calcium and tin co-doped zinc blende GaN, 25 at.% Ca and 25 at.% Sn on the cation sublattice (fully relaxed, single Ga24Ca12Sn12N48 SQS) was studied in r²SCAN+rVV10, where its volume per cation site equals 27.42 Å³.